DFT results

PBEsol+D3(BJ) gives tetragonal ordered K0.25Na0.75InTe2 (space group P422) (remark: doubtful: it includes the strain energy of another functional's geometry) a mixing enthalpy with respect to I4/mcm KInTe2 and I4/mcm NaInTe2 of 3.092 meV per atom. PBEsol+D3(BJ) gives tetragonal ordered K0.5Na0.5InTe2 (space group I422) (remark: doubtful: it includes the strain energy of another functional's geometry) a mixing enthalpy with respect to I4/mcm KInTe2 and I4/mcm NaInTe2 of 6.203 meV per atom.